FeRh3O6 [R3] by r2SCAN+U, with PBEsol+U's ε∞ -> highest Γ-point phonon frequency including LO–TO splitting 630 1/cm
Y2CS [C2/m, #12] by HSE06 hybrid DFT -> mass density 4.55 g/cc, ΔE vs. competing phases 259 meV/atom
InKSb4 [Pnma, #62], temperature: 600, bands: hse06, carriers: electrons, doping: 19 by strained cells' stresses (r2SCAN) -> longitudinal modulus C_L as entered in AMSET 40 GPa
TcMoSc5C7 [Amm2, #38] by r2SCAN with the coupling to phonons -> linear specific heat coefficient at the r2SCAN level 10.77 mJ/(mol K²)
SnGe2O6 [P-31m] by r2SCAN with the gap of HSE06, with independent particles -> largest principal refractive index in the long-wavelength limit 1.95, E_0 (Wemple-DiDomenico model) 10.4 eV
Fe4Ba3Li2As6 [C2/m, #12] by r2SCAN meta-GGA -> mass density 5.12 g/cc, ΔE vs. competing phases 116 meV/atom, atomization energy per atom 3.73 eV/atom
TiWRu4ZnSn [P4/mmm], (113) surface by r2SCAN meta-GGA -> work function 4.2 eV
AuCuB2Se4 [I-4, #82] by r2SCAN meta-GGA -> mass density 6.90 g/cc, ΔE vs. competing phases 146 meV/atom, atomization energy per atom 3.79 eV/atom